First-principles data

crystal	space group	system	functional	remark	result
amorphous MoO3 with 4.1 OH per nm² (a model of molybdenum's native oxide)	-	reaction O-H* + Hf(NMe2)4 → O-Hf(NMe2)3* + HNMe2 (Hf(NMe2)4 = tetrakis(dimethylamido)hafnium) at a full inhibitor layer of acetic acid (bound by AcOH + OH* → C2H3O2* + H2O; 4.1 per nm²), less one molecule per cell,, 1.46 nm² cell, gas at 10 Pa	transition-state theory on optB88-vdW//r2SCAN+rVV10	not checked against measurements; a structure isn't fully relaxed; from a constrained structure, not a true saddle; its electronic state is in doubt; one patch of a glass that a learned potential made; the reference layer relaxed to a lower form; the true top may be higher; with estimated vibrations	Arrhenius activation energy at 250 °C, relative to the adsorbed state 0.18 eV; base-10 logarithm of the unimolecular rate constant from the adsorbed state in s⁻¹ at 250 °C 11.3; log10 k_r (reverse reaction, k_r in s⁻¹) at 250 °C 2.7
aluminium nitride	P6_3mc	periodically ordered alloy containing 1 Sb_N per 8 N lattice sites, wurtzite structure, neutral Al8N7Sb cell of symmetry P3m1, in tension along [0001], other stresses relaxed	r2SCAN	-	d_min(Al–N) at peak stress (neighbor pairs of the unstrained lattice) 1.91 Å; maximum Al–N bond length at peak stress (bonds as defined in the unstrained crystal) 2.46 Å; d_min(Al–Sb) at peak stress (neighbor pairs of the unstrained lattice) 2.41 Å; maximum Al–Sb bond length at peak stress (bonds as defined in the unstrained crystal) 2.54 Å
amorphous In-Zn oxide (In:Zn = 1:1)	-	O atom (neighbours Zn at 1.85 Å (which has 3 O), In at 2.09 Å (5 O), Zn at 2.10 Å (4 O), Zn at 2.22 Å (4 O); 2.76 Å from the defect) at an O vacancy (charge 0; the missing O was bonded to 2 In and 3 Zn; nearest metals Zn at 1.7 Å, In at 2.0 Å, Zn at 2.2 Å, Zn at 2.6 Å and In at 2.6 Å)	HSE06 on r2SCAN geometries	such values missed their lab check; a learned potential made the glass	¹⁷O quadrupole coupling C_Q (eQV_zz/h) -1.26 MHz; η_Q 0.53
the aqueous conversion of [CdF2(OH)(H2O)]⁻ (distorted tetrahedral, singlet) to [CdF2(OH)]⁻ (trigonal planar, singlet)	-	balanced by liquid water	ωB97M-V/SMD//B3LYP-D4 with no outer waters	not checked against measurements	standard Gibbs energy change at 25 °C 10.1 kJ/mol
cubic cobalt monoaluminide	Pm-3m	free-standing [100] nanowire (d = 0.45 nm), 4 atoms per repeat, as Al2Co2	r2SCAN on rescaled PBEsol geometries	this method missed its lab check on elements' work functions	WF 4.17 eV
the gas-phase ion-pair formation e⁻ + SnHBr2 → SnBr2⁺ + H⁻ + e⁻	-	-	ωB97M-V//ωB97X-D3(BJ)	not checked against measurements	thermochemical threshold at 0 K 9.84 eV
gaseous WH2Cl4	-	name: tetrachlorodihydridotungsten	ωB97X-D3(BJ)	-	Hirshfeld charge on W 0.48 e; Hirshfeld net atomic charge on each hydrogen -0.03 e; Hirshfeld q_min(Cl) -0.14 e; most positive Hirshfeld charge on a single Cl atom -0.07 e
amorphous SiO2 film surface with an areal OH density of 4.1/nm²	-	tricarbonyl(trimethylenemethane)ruthenium adsorbed on a full inhibitor layer of 1,2,4-triazole (bound by triazole + OH* → C2H2N3* + H2O; 3.4 per nm²), 1.45 nm² cell	r2SCAN+rVV10	one patch of a glass that a learned potential made; the slab has a lower form	closest H···N contact, H of the molecule to N of an inhibitor 2.63 Å; height of the precursor Ru atom above the topmost heavy atom of the undisturbed layer 0.8 Å; net Bader charge of the adsorbed molecule -0.01 e
(Y,Gd):Hf0.5Zr0.5O2, tetragonal P42/nmc, 6.25% Y plus 6.25% Gd cation-site substitution with compensating vacancies on 3.12% of O sites	-	stress-free, one quasi-random Hf14Zr14Y2Gd2O62 cell	LDA	the same calculation in r2SCAN+rVV10 missed its lab check; the tetragonal cell is distorted, and is tetragonal only on average; nearer to cubic than to tetragonal	average clamped static dielectric constant 28.0; minimum principal value of the static relative permittivity tensor at fixed strain 25.4; second-largest principal static permittivity at constant strain 28.6; maximum principal value of the clamped static dielectric tensor (constant strain) 30.0
Cu2O(100) surface bearing 5.6 bridging OH groups per nm², representing the native oxide of copper	-	reaction HfCl4 → HfCl3* + Cl* at a full inhibitor layer of (dimethylamino)trimethylsilane (bound by SiMe3(NMe2) + H* → SiC3H9* + C2H7N; 2.8 per nm²), less one molecule per cell,, 1.43 nm² cell, gas at 10 Pa	transition-state theory on rev-vdW-DF2//r2SCAN+rVV10	not checked against measurements; from a constrained structure, not a true saddle; the product can fall back, so it assumes a further step that takes 1 s; with estimated vibrations	log10(r_net / s⁻¹) per site at 150 °C, competing reactions neglected 2.3; log10(r_net / s⁻¹) per site at 250 °C, competing reactions neglected 1.1; log10(r_net / s⁻¹) per site at 350 °C, competing reactions neglected -1.0
MoO(NH)Cl* → MoONCl* + H* on the Mo/N-terminated β-Mo2N(001) surface	-	-	rev-vdW-DF2	-	stretched N-H bond length in the TS geometry (bond breaking) 1.42 Å; ν‡ (magnitude of the imaginary frequency, fixed slab) 1279 cm⁻¹; Bader charge on the adsorbate in the transition state (net) -1.22 e; zero-point energy contribution to the forward activation barrier -0.17 eV
zinc blende aluminum monophosphide	-	As substituting for P	HSE06	-	only thermodynamically stable charge state 0.00 e
amorphous In-Ga-Zn-O (In:Ga:Zn = 3:1:2)	-	Zn atom (bonded to 4 O at 1.96 to 2.08 Å), defect-free, quenched sample 3	r2SCAN with semicore states	such values missed their lab check; a learned potential made the glass	⁶⁷Zn quadrupole coupling constant (C_Q) 16.6 MHz
hexagonal molybdenum monophosphide	P-6m2	freestanding 1.43 nm thick membrane with (0001) surface orientation, made, 9 atomic layers, both faces Mo-terminated	RPBE on rescaled r2SCAN geometries	-	density of states at the Fermi level 0.635 states/(eV atom)
HfO2:Nd (Pca2₁, 12.5% cation-site substitution, 3.12% of O sites vacant for charge balance)	-	stress-free, one quasi-random Hf28Nd4O62 cell, uniform polarization reversal through the tetragonal structure	r2SCAN+rVV10	not checked against measurements; the polar phase is strongly distorted; the tetragonal structure is distorted; the reversed state isn't stable	barrier to reach the tetragonal phase 20.7 meV per formula unit
gaseous BEtCl2	-	name: dichloro(ethyl)borane	ωB97M-V//ωB97X-D3(BJ)	-	cation relaxation energy (E_relaxed − E_neutral geometry) -0.83 eV